Task: estimate the rev-vdW-DF2 result for solid Fe(C5H4F)2 (C5H4F has SMILES Fc1cc[cH-]c1) (P21/c phase, molecular solid, 4 formula units in each primitive cell) (remark: this method missed its lab check on differences between like compounds; probably too high, as the crystal has no thermal expansion or disorder).
Answer: sublimation entropy at 298 K and 1 bar 203 J/(mol K)

Q: What does HISS give for a C_La center in A-La2O3 (spin state with total moment 1 μB for defect charge -4 and 0 μB for defect charge -5) (remark: the same atoms are lower as another defect; an unsure charge correction; such values missed their lab check)?
A: The vertical photoionization energy (electron release from charge -5) is 1.94 eV.

Task: estimate the HSE06 ΔSCF result for an In atom (bonded to 4 O at 2.09 to 2.15 Å and 1 F at 2.24 Å; bonded to the added F; 0.7 Å into the amorphous Al2O3 from the interface) at an O vacancy with added F (charge +1; 1.2 Å into the amorphous In3GaZn2O8 from the interface) in a stack of a-Al2O3 on a-In3GaZn2O8 (remark: atoms' shifts narrowly missed their lab check; one small model of the interface; includes this model's interface dipole).
Answer: core-level In 3d binding-energy shift (relative to the mean line inside the amorphous In3GaZn2O8 without the defect) 1.15 eV

Task: estimate the r²SCAN result for an O atom (bonded to 1 In, 1 Ga and 1 Zn; 2.73 Å from the defect) at interstitial H (charge -1; as a hydroxyl; nearest metals Ga at 2.3 Å, Zn at 2.4 Å, In at 2.7 Å, Zn at 2.8 Å and In at 2.9 Å) in amorphous In-Ga-Zn-O (In:Ga:Zn = 5:1:3) (remark: not checked against measurements; a learned potential made the glass; it may ionize in a larger cell; metals trap two of the electrons, and in HSE06 such forms are almost never as stable as charge +1; includes a lasting rearrangement of the glass; without the cell's charged background, about 0.2 eV higher per unit of positive charge; with the core hole its sign may differ).
Answer: initial-state O 1s binding-energy shift (relative to its element's mean in the defect-free film) -0.17 eV and initial-state O 1s binding-energy shift (relative to the same atom without the defect) 0.51 eV

Q: What does r²SCAN give for MgZnO2 (Pmc21) with Hf on 12.5% of the Zn sites (2.6×10²¹ cm⁻³) (ordered alloy, periodic array of neutral dopants, at the undoped r2SCAN lattice, no spin-orbit coupling) (remark: not checked against measurements; the host is distorted throughout the cell; one dopant per cell can't show mixed charge states)?
A: The number of free carriers per dopant in the host's bands is 0.00.

Q: What does PBEsol on HSE06 geometries give for a C_O-Sn_Hf pair in monoclinic HfO2 (P21/c) (charge -1, spin 1/2, on the O site with 4 Hf at a mean 2.20 Å, about C1 symmetry, nucleus: Hf with 6 O at 2.06 to 2.27 Å and 1 C at 2.28 Å, 2.28 Å from the atom with the most spin) (remark: this charge is never the stable one)?
A: The net spin on the atom (in its Voronoi cell) is 0.002 electrons.

Task: estimate the TASK result for N on O's site near the interface of Al2O3 on Al0.25Ga0.75N(0001) (1.7 Å into the amorphous Al2O3 from interface 2, the N face, (000-1), of Al0.25Ga0.75N against Al2O3, at a site bonded to 3 Al) (remark: one site in one model; one charge is only metastable; the glass itself may hold the carrier; includes a wider rearrangement of the stack; not converged with the cell's size; the same calculation in HSE06 missed its lab check).
Answer: transition level above valence band of Al0.25Ga0.75N (+3/+2) -0.55 eV and transition level above valence band of Al0.25Ga0.75N (+2/0) -0.01 eV

Q: What does RPBE ΔSCF on r²SCAN+rVV10 geometries give for a surface Ir atom (bonded to 9 Ir, and to Cl and W of the adsorbate; 1.2 Å below the adsorbate-free surface's top heavy atom) beside reacted WOCl4 (split into Cl3OW (on Ir and O) and Cl (on Ir)) on (111) surface of iridium with 25% of its fcc hollows occupied by oxygen in a 2×2 superstructure (surface coverage 0.98 nm⁻²) (remark: its lab check passed, but had no case like this; other products may be lower)?
A: The core-level Ir 4f7/2 binding energy (from the Fermi level, calibrated to one measured line) is 60.46 eV and the core-level Ir 4f7/2 binding-energy shift (relative to the substrate's own line) is -0.35 eV.

Q: What does r²SCAN+rVV10//rev-vdW-DF2 give for single H atom on RhAl(110) (Al/Rh termination) with 2.0 preadsorbed Al(CH3) per nm² (slab cell with a surface area of 1.01 nm²) (remark: the same calculation in rev-vdW-DF2 missed its lab check on clean surfaces)?
A: The formation energy (against H2(g)) is -0.62 eV and the change in adsorption energy from the clean surface (positive if weaker) is -0.02 eV.

Task: estimate the LAK on r²SCAN geometries result for an O atom (bonded to 2 In and 2 Zn; 3.68 Å from the defect) at an O vacancy holding two H (charge +2; as one H on metal and a hydroxyl; the missing O was bonded to 1 Ga and 2 Zn; nearest metals Ga at 1.9 Å, Zn at 2.0 Å, Zn at 2.5 Å, Ga at 3.3 Å and Zn at 3.4 Å) in amorphous In-Ga-Zn-O (In:Ga:Zn = 1:1:2) (remark: such values missed their lab check; a learned potential made the glass).
Answer: quadrupole coupling C_Q of ¹⁷O 3.12 MHz

Q: What does dielectric-dependent range-separated hybrid r²SCAN give for S vacancy (V_S) in an unsupported 2H-MoS2 monolayer (remark: a charge is only barely stable; such values missed their lab check)?
A: The transition level above valence band (+1/0) is 0.13 eV, the transition level below conduction band (+1/0) is 2.62 eV and the transition level relative to the vacuum level (+1/0) is -6.52 eV.

Q: What does r²SCAN give for an O atom (bonded to 3 Ga; 2.36 Å from the defect) at an O vacancy holding one H (charge -1; as H on metal; the missing O was bonded to 1 In, 2 Ga and 1 Zn; nearest metals Zn at 1.6 Å, Ga at 2.0 Å, Ga at 2.1 Å, In at 2.5 Å and Ga at 2.9 Å) in amorphous In-Ga-Zn oxide (In:Ga:Zn = 2:3:1) (remark: such values missed their lab check; a learned potential made the glass; it may ionize in a larger cell; metals trap two of the electrons, and in HSE06 such forms are almost never as stable as charge +1)?
A: The quadrupole coupling C_Q of ¹⁷O is 4.56 MHz and the field-gradient asymmetry η is 0.89.

Task: estimate the HISS result for interstitial H near the interface of SiO2 on the polar faces of Al0.25Ga0.75N (1.5 Å into the amorphous SiO2 from interface 1, the metal face, (0001), of Al0.25Ga0.75N against SiO2, bonded to 1 N at charge +1, bonded to 1 Al at charge -1, Fermi level at the VBM of Al0.25Ga0.75N, against H2 molecules) (remark: one site in one model; not checked against measurements).
Answer: formation energy (charge -1) 3.47 eV

Task: estimate the RPBE//rev-vdW-DF2 result for SiH3 on Si-terminated tetragonal MoSi2(112) with 6.5 preadsorbed Br atoms per nm² (slab cell with a surface area of 1.24 nm²) (remark: the same calculation in rev-vdW-DF2 missed its lab check on clean surfaces; the surface itself rearranges; the layer rearranges into a higher form than its reference, and a lower one may exist; the layer has a lower arrangement that the search missed).
Answer: formation energy (against SiH4(g) and H2(g)) 0.80 eV and change in adsorption energy from the clean surface (positive if weaker) 1.31 eV

Task: estimate the RPBE result for manganese substituted for aluminum at the coincidence-site-lattice (CSL) interface of RuAl(110) and Ti(0001) (solute coverage 1 atom per 1.26 nm², 10:18 coincidence cell, 5.3° rotation, Ti strained -2.2% and -4.2%) (remark: the same calculation in r2SCAN missed its lab check; an idealized interface, with no sites tried inside the Ti; a lower structure may exist; a lower, rearranged form isn't counted; the conductor would break within itself first).
Answer: Rice-Wang change in the work of separation per solute atom (negative if embrittling) (solute on the RuAl fracture surface) -0.08 eV

Q: What does HSE06+D3(BJ) give for a Se vacancy with one Cl atom added, near the a-HfO2/ML-WSe2 interface (1L-WSe2 side of interface 1, defect-interface separation 1.6 Å) (remark: one site in one model; its depth differs with its charge)?
A: The net spin moment (charge state -3) is 0.00 μB, the length of the Cl atom's shortest bond, to Hf (charge state -3) is 2.372 Å and the intrinsic atomic orbital (IAO) charge of the Cl atom (charge state -3) is -0.40 e.